With RPA, on RPBE's structures, we obtain for the (100) surface of rock-salt NbC (Fm-3m) (sites: 1) an E_ads(H) from the RPA of 0.54 eV.